Calculated properties

With HSE06, we obtain for one F atom replacing one O atom in amorphous In-Ga-Zn oxide (In:Ga:Zn atomic ratio 10:1:1) (at an O site originally bonded to In at 2.07 Å, In at 2.10 Å, In at 2.16 Å) (remark: a learned potential made the glass; not checked against measurements; one site in one model; the ion has left its site, so it's more like an interstitial near a neutral vacancy) a (+/−) thermodynamic transition level below the conduction band edge of -1.17 eV.

Calculations on O-site F in amorphous In-Zn mixed oxide ([In]:[Zn] = 1:2) (at an O site originally bonded to Zn at 1.95 Å, Zn at 1.98 Å, In at 2.17 Å, In at 2.28 Å) with r²SCAN (remark: a learned potential made the glass; not checked against measurements; one site in one model; in a larger cell the conduction band may take its electrons) yield a (+/−) thermodynamic transition level below the conduction band edge of -1.32 eV.

Calculations on O vacancy in low-density a-InGaZnO₄ (density 5.53 g/cm³) (mean over 3 sites with 1 Ga + 2 Zn around the O site) with HSE06 (remark: a learned potential made the glass; not checked against measurements; the RPA puts such levels lower in energy; some of its traps are shallow in r2SCAN, and may ionise in a larger cell) yield a (2+/0) thermodynamic transition level below the conduction band edge of -0.10 eV, a (+2/0) charge transition level below the conduction band minimum, after any downhill hop in each charge state of -0.02 eV and a +2/0 charge transition level below the conduction-band edge, without any site change between charge states of -0.10 eV.

Calculations on one F atom replacing one O atom in amorphous In-Ga-Zn oxide (In:Ga:Zn atomic ratio 1:1:2) (at an O site originally bonded to Zn at 1.98 Å, In at 2.11 Å, Zn at 2.13 Å, In at 2.21 Å) with DD-PBE0 (remark: a learned potential made the glass; not checked against measurements; one site in one model) yield a (+/−) thermodynamic transition level below the conduction band edge of -0.70 eV.

With r²SCAN, we obtain for H interstitial in amorphous In-Ga-Zn-O (In:Ga:Zn = 2:1:2) (161-atom sample no. 6) (remark: a learned potential made the glass; not checked against measurements; the RPA puts such levels lower in energy) a (+1/-1) CTL below the CBM (minimum-energy site for each charge, hydridic H only at -1) of -1.21 eV and an energy of the conduction band minimum relative to the (+1/-1) transition level, between each charge state's most favourable site of -0.71 eV.

Calculations on H interstitial in amorphous In-Ga-Zn-O (In:Ga:Zn = 1:4:1) (mean over sites) with HISS (remark: a learned potential made the glass; not checked against measurements; some of its traps are shallow in r2SCAN, and may ionise in a larger cell) yield a (+/−) thermodynamic transition level below the conduction band edge of -0.02 eV and a (+1/-1) charge transition level below the conduction band minimum, after any downhill hop in each charge state of -0.04 eV.

With HSE06, we obtain for O-site Cl in amorphous In-Ga mixed oxide ([In]:[Ga] = 2:1) (at an O site originally bonded to Ga at 1.85 Å, Ga at 1.87 Å, In at 2.30 Å) (remark: a learned potential made the glass; not checked against measurements; one site in one model; may include the glass's own relaxation; includes a lasting rearrangement of the glass) a (+/−) thermodynamic transition level below the conduction band edge of -0.78 eV.

Calculations on O interstitial in amorphous In-Ga-Zn-O (In:Ga:Zn = 4:1:1) (at a site where it rests at charge 0 as a peroxide ion, with O bonded to In at 2.21 Å, In at 2.24 Å, and O bonded to In at 2.16 Å, In at 2.19 Å, In at 2.36 Å) with DD-PBE0 (remark: a learned potential made the glass; not checked against measurements, and a related check on crystals missed; one site in one model) yield a (0/2−) thermodynamic transition level below the conduction band edge of 0.98 eV and a (0/2−) thermodynamic transition level above the valence band edge of 1.99 eV.

Calculations on H interstitial in amorphous In-Ga-Zn-O (In:Ga:Zn = 1:3:2) (168-atom sample no. 5) with DD-PBE0 (remark: a learned potential made the glass; not checked against measurements) yield a (+1/-1) CTL below the CBM (minimum-energy site for each charge, hydridic H only at -1) of -0.24 eV and an energy of the conduction band minimum relative to the (+1/-1) transition level, between each charge state's most favourable site of -0.11 eV.

With r²SCAN, we obtain for interstitial H in amorphous In-Ga-Zn oxide (In:Ga:Zn = 5:1:6) (162-atom sample no. 7) (remark: a learned potential made the glass; not checked against measurements; the RPA puts such levels lower in energy) a (+1/-1) CTL below the CBM (minimum-energy site for each charge, hydridic H only at -1) of -1.20 eV.

With r²SCAN, we obtain for interstitial hydrogen in amorphous indium zinc oxide (In:Zn = 2:1) (168-atom sample no. 7) (remark: a learned potential made the glass; not checked against measurements; the RPA puts such levels lower in energy; the trap may ionise in a larger cell) an energy of the conduction band minimum relative to the (+1/-1) transition level, between each charge state's most favourable site of -1.08 eV.

Calculations on O-site N in amorphous In-Ga mixed oxide ([In]:[Ga] = 1:1) (at an O site originally bonded to Ga at 1.83 Å, In at 2.09 Å, In at 2.10 Å) with HSE06 (remark: a learned potential made the glass; not checked against measurements, and a related check on crystals missed; the RPA puts such levels lower in energy; one site in one model; includes a lasting rearrangement of the glass) yield a (+/−) thermodynamic transition level below the conduction band edge of 1.15 eV.

Calculations on one F atom replacing one O atom in amorphous In-Ga-Zn oxide (In:Ga:Zn atomic ratio 5:1:3) (at an O site originally bonded to Ga at 1.79 Å, Zn at 1.88 Å, In at 2.10 Å) with HSE06 (relaxed in HSE06) (remark: a learned potential made the glass; not checked against measurements; one site in one model; includes a lasting rearrangement of the glass) yield a (+/−) thermodynamic transition level below the conduction band edge of -1.08 eV.

With HSE06, we obtain for an interstitial O2 molecule in amorphous In-Zn oxide (In:Zn = 5:1) (at a site beside a void where it rests at charge 0 as a triplet O2 molecule, with O bonded to no metal, and O bonded to In at 2.46 Å) (remark: a learned potential made the glass; not checked against measurements, and a related check on crystals missed; one site in one model) a (0/2−) thermodynamic transition level below the conduction band edge of 0.25 eV, a (0/−) thermodynamic transition level below the conduction band edge of 0.53 eV and a (−/2−) thermodynamic transition level below the conduction band edge of -0.04 eV.

Calculations on interstitial O in amorphous Ga-Zn oxide (Ga:Zn = 1:5) (at a site where it rests at charge 0 as a peroxide ion, with O bonded to Ga at 1.94 Å, Zn at 2.05 Å, Zn at 2.23 Å, and O bonded to Zn at 1.97 Å, Zn at 2.14 Å) with HSE06 (relaxed in HSE06) (remark: a learned potential made the glass; not checked against measurements, and a related check on crystals missed; one site in one model; a lower form of another sort isn't counted) yield a (0/−) thermodynamic transition level below the conduction band edge of 0.80 eV, a (−/2−) thermodynamic transition level below the conduction band edge of 1.46 eV, a (0/−) thermodynamic transition level above the valence band edge of 1.74 eV and a (−/2−) thermodynamic transition level above the valence band edge of 1.08 eV.

With HISS, we obtain for an O vacancy in amorphous Ga-Zn oxide (Ga:Zn = 5:1) (174-atom sample no. 8) (remark: a learned potential made the glass; not checked against measurements) an energy of the conduction band minimum relative to the (+2/0) transition level, between each charge state's most favourable site of 0.57 eV.

With dielectric-dependent range-separated hybrid r2SCAN, we obtain for C_N defect in a freestanding h-BN monolayer (remark: the conduction band edge is a weakly bound state; such values missed their lab check) a (+/0) thermodynamic transition level below the conduction band edge of 7.36 eV and a (0/−) thermodynamic transition level below the conduction band edge of 3.39 eV.

Calculations on interstitial O in amorphous In-Ga-Zn oxide (In:Ga:Zn = 3:1:2) (at a site where it rests at charge 0 as a peroxide ion, with O bonded to Zn at 2.16 Å, In at 2.21 Å, In at 2.40 Å, and O bonded to In at 2.12 Å, In at 2.25 Å) with HSE06 (remark: a learned potential made the glass; not checked against measurements, and a related check on crystals missed; the RPA puts such levels lower in energy; one site in one model; includes a lasting rearrangement of the glass) yield a (0/2−) thermodynamic transition level below the conduction band edge of 0.88 eV.

Calculations on interstitial O in amorphous In-Zn oxide (In:Zn = 1:3) (at a site where it rests at charge 0 as a peroxide ion, with O bonded to Zn at 1.95 Å, In at 2.21 Å, and O bonded to Zn at 1.95 Å, Zn at 2.06 Å) with DD-PBE0 (remark: a learned potential made the glass; not checked against measurements, and a related check on crystals missed; one site in one model; includes a lasting rearrangement of the glass) yield a (0/2−) thermodynamic transition level below the conduction band edge of 0.63 eV and a (0/2−) thermodynamic transition level above the valence band edge of 2.14 eV.

Calculations on interstitial O in amorphous In-Ga-Zn oxide (In:Ga:Zn = 1:2:1) (at a site where it rests at charge 0 as a peroxide ion, with O bonded to Zn at 2.00 Å, Zn at 2.03 Å, Zn at 2.14 Å, and O bonded to Ga at 2.03 Å) with HSE06 (remark: a learned potential made the glass; not checked against measurements, and a related check on crystals missed; a single hole may be bound too weakly; one site in one model) yield a (0/−) thermodynamic transition level below the conduction band edge of 0.35 eV, a (−/2−) thermodynamic transition level below the conduction band edge of 1.74 eV, a (0/−) thermodynamic transition level above the valence band edge of 2.46 eV and a (−/2−) thermodynamic transition level above the valence band edge of 1.07 eV.

Calculations on O-site Cl in amorphous In-Ga mixed oxide ([In]:[Ga] = 1:2) (at an O site originally bonded to Ga at 1.84 Å, Ga at 1.88 Å, In at 2.17 Å) with HSE06 (relaxed in HSE06) (remark: a learned potential made the glass; not checked against measurements; one site in one model; includes a lasting rearrangement of the glass) yield a (+/−) thermodynamic transition level below the conduction band edge of -0.57 eV.

With r²SCAN, we obtain for interstitial molecular O₂ in amorphous In-Ga-Zn-O with In:Ga:Zn of 2:1:1 (at a site beside a void where it rests at charge 0 as a triplet O2 molecule, with O bonded to no metal, and O bonded to Zn at 2.49 Å) (remark: a learned potential made the glass; not checked against measurements, and a related check on crystals missed; one site in one model) a (0/2−) thermodynamic transition level below the conduction band edge of 0.20 eV, a (0/−) thermodynamic transition level below the conduction band edge of 0.36 eV and a (−/2−) thermodynamic transition level below the conduction band edge of 0.03 eV.

With HSE06 (relaxed in HSE06), we obtain for one N atom replacing one O atom in amorphous In-Ga-Zn oxide (In:Ga:Zn atomic ratio 2:3:1) (at an O site originally bonded to Ga at 1.87 Å, Ga at 2.04 Å, In at 2.26 Å, In at 2.41 Å) (remark: a learned potential made the glass; not checked against measurements, and a related check on crystals missed; one site in one model; may include the glass's own relaxation) a (+/0) thermodynamic transition level below the conduction band edge of 1.28 eV, a (0/−) thermodynamic transition level below the conduction band edge of 1.27 eV, a (+/−) thermodynamic transition level above the valence band edge of 1.47 eV, a (+/0) thermodynamic transition level above the valence band edge of 1.46 eV and a (0/−) thermodynamic transition level above the valence band edge of 1.47 eV.

Calculations on O interstitial in amorphous In-Ga-Zn-O (In:Ga:Zn = 2:1:3) (at a site where it rests at charge 0 as a peroxide ion, with O bonded to In at 2.16 Å, In at 2.25 Å, In at 2.29 Å, and O bonded to Zn at 2.07 Å, Zn at 2.10 Å) with HSE06 (remark: a learned potential made the glass; not checked against measurements, and a related check on crystals missed; the RPA puts such levels lower in energy; one site in one model; includes a lasting rearrangement of the glass) yield a (0/2−) thermodynamic transition level below the conduction band edge of 0.77 eV.

Calculations on F on O's site in amorphous In2O3 (at an O site originally bonded to In at 2.10 Å, In at 2.18 Å, In at 2.21 Å, In at 2.22 Å) with HISS (remark: a learned potential made the glass; not checked against measurements; one site in one model; includes a lasting rearrangement of the glass) yield a (+/−) thermodynamic transition level below the conduction band edge of -0.89 eV.

With HSE06, we obtain for V_O in amorphous In-Ga-Zn-O (In:Ga:Zn = 3:1:1 at. ratio) (mean over sites) (remark: a learned potential made the glass; not checked against measurements; the RPA puts such levels lower in energy; leaves out sites that trap nothing, so probably too deep for the whole film; some of its traps are shallow in r2SCAN, and may ionise in a larger cell) a (2+/0) thermodynamic transition level below the conduction band edge of -0.32 eV, a (+2/0) charge transition level below the conduction band minimum, after any downhill hop in each charge state of -0.50 eV and a +2/0 charge transition level below the conduction-band edge, without any site change between charge states of -0.24 eV.

Calculations on one N atom replacing one O atom in amorphous In-Ga-Zn oxide (In:Ga:Zn atomic ratio 2:2:1) (mean over 4 sites with 1 In + 2 Ga around the replaced O) with HSE06 (remark: a learned potential made the glass; not checked against measurements, and a related check on crystals missed; a single hole may be bound too weakly) yield a (+/0) thermodynamic transition level below the conduction band edge of 1.13 eV, a (0/−) thermodynamic transition level below the conduction band edge of 0.73 eV, a (+/0) thermodynamic transition level above the valence band edge of 1.35 eV and a (0/−) thermodynamic transition level above the valence band edge of 1.75 eV.

Calculations on interstitial hydrogen in amorphous gallium zinc oxide (Ga:Zn = 2:1) (168-atom sample no. 1) with HISS (remark: a learned potential made the glass; not checked against measurements) yield a (+1/-1) CTL below the CBM (minimum-energy site for each charge, hydridic H only at -1) of 0.16 eV and an energy of the conduction band minimum relative to the (+1/-1) transition level, between each charge state's most favourable site of 0.18 eV.